DFT results

Crystal	Space group	Functional	Remark	Maximum on-site magnetic moment [μ_B]	net magnetization [T]	Absolute value of the spin polarization at E$_F$ [%]	Lowest energy among non-FM spin configurations, referenced to FM [meV per magnetic atom]
Al$_5$Co$_2$Zr	No. 139	r2SCAN	the magnetic order is undecided	0.28	0.05	18	3
CsO$_6$Rh$_3$	No. 76	r2SCAN	the magnetic order is undecided	0.34	0.09	16	2
MoTiV	No. 156	r2SCAN	the magnetic order is undecided	0.66	0.11	10	0.0
AlFe$_6$Ga$_2$	No. 12	r2SCAN	-	2.70	1.57	12	66